Calculated properties

Task: estimate the HSE06 result for PdAgZn2 (P4/mmm).
Answer: D(E) averaged from about 0.4 eV below to about 0.4 eV above EF 0.264 states/eV per atom

Task: estimate the SG4 result for AgAuCo₂Sn₄ (P2/m, No. 10).
Answer: D(E) averaged from about 0.4 eV below to about 0.4 eV above EF 0.645 states/eV per atom

Q: What does r2SCAN+SOC give for In₅PdY₃ (P31m, No. 157)?
A: The D(E) averaged from about 0.4 eV below to about 0.4 eV above EF is 0.315 states/eV per atom.

Q: What does PBEsol give for Ag₂Ga₃Y₂ (C2/m, No. 12)?
A: The D(E) averaged from about 0.4 eV below to about 0.4 eV above EF is 0.471 states/eV per atom, the Voigt–Reuss–Hill shear modulus is 44.38 GPa, the Young's modulus (Voigt–Reuss–Hill average) is 114.0 GPa, the Poisson's ratio (Voigt–Reuss–Hill average) is 0.285, the polycrystalline longitudinal sound velocity is 4.490 km/s and the vt (polycrystal) is 2.463 km/s.